DFT results

optB88-vdW//r2SCAN+rVV10 gives the reaction [C5H14NSi]* + CoCp2 → C5H5* + [C5H14NSi]Co(C5H5)* (CoCp2 = bis(cyclopentadienyl)cobalt) at a full inhibitor layer of (dimethylamino)trimethylsilane (bound by SiMe3(NMe2) → SiC5H14N* + ½ H2; 1.9 per nm²) on bare Ru(0001) (1.57 nm² cell) (remark: not checked against measurements; from a constrained structure, not a true saddle; its electronic state is in doubt) a transition-state level, with the zero of energy at the separated reactants of 3.22 eV and a transition-state energy relative to the adsorbed state of 3.97 eV.
r2SCAN+rVV10 gives the reaction Mo(PhEt)2 → Mo(PhEt)* + PhEt* (Mo(PhEt)2 = bis(ethylbenzene)molybdenum) at a full inhibitor layer of butanal (bound by butanal → C4H7O* + ½ H2; 5.6 per nm²), less one molecule per cell, on clean (100)-oriented TiN surface (1.78 nm² cell) (remark: not checked against measurements; from a constrained structure, not a true saddle) a transition-state level, with the zero of energy at the separated reactants of 7.54 eV and a TS energy on the inhibited surface relative to that on the uninhibited surface, each at its best site of 7.56 eV.